BCl3 adsorbed on amorphous SiO2 with 4.1 Si-CH3 per nm², coverage 0.69 per nm², reacted: split into BCH3Cl2 (with CH3 from the surface, unbound) and Cl (on Si), 1 B-Cl bond opened by rev-vdW-DF2//r2SCAN+rVV10 (remark: not checked against measurements; one small patch, and a learned potential made the glass; other products may be lower) => energy change on reactive adsorption of the gas-phase molecule (negative if exothermic) -0.66 eV
acetylacetone (enol) adsorbed on Si(100)-(2×1), with one OH and one H on each dimer, and every OH on the same side of the row, coverage 0.85 per nm², reacted: 1 of its O on 1 Si, 1 of its C on 1 Si, inserted into a surface bond, and in the surface 1 Si-Si bond opened by HSE06-D3//r2SCAN+rVV10 (remark: not checked against measurements; other products may be lower) => energy change on reactive adsorption of the gas-phase molecule (negative if exothermic) -1.25 eV
BCl3/monoclinic HfO2(001) adsorption system, bare surface, coverage 0.95 per nm², reacted: split into BCl2 (on Hf and O) and Cl (on Hf), 1 B-Cl bond opened by rev-vdW-DF2//r2SCAN+rVV10 (remark: not checked against measurements; the surface is metastable, as it has a lower form; other products may be lower) => energy change on reactive adsorption of the gas-phase molecule (negative if exothermic) -3.98 eV